First-principles data

With r2SCAN, we obtain for Li2O (space group P42/mnm) a me* of 0.60 m_e.
With r²SCAN+U, we obtain for InGa2NpI6 (space group R3) an indium 5s occupation number per atom of 2.0, a centroid of the occupied In 5s PDOS (E_VBM = 0) of -3.11 eV, an indium 5p occupation number per atom of 0.9, a gallium 4s occupation number per atom of 2.0, a centroid of the occupied Ga 4s PDOS (E_VBM = 0) of -3.79 eV and a gallium 4p occupation number per atom of 1.0.
Calculations on C8H8AgF3N4O3S (space group P-1) with r²SCAN+rVV10 yield a shortest C–H distance of 1.08 Å, a shortest C–N distance of 1.32 Å, a shortest C–F distance of 1.33 Å, a shortest O–S distance of 1.45 Å and a shortest Ag–N distance of 2.18 Å.
With r2SCAN, we obtain for SrCaRh2N2 (space group P-4m2) an average QTAIM atomic volume of Sr of 17.7 Å³, an average QTAIM atomic volume of Ca of 12.5 Å³, an average QTAIM atomic volume of Rh of 23.7 Å³ and an average QTAIM atomic volume of N of 12.9 Å³.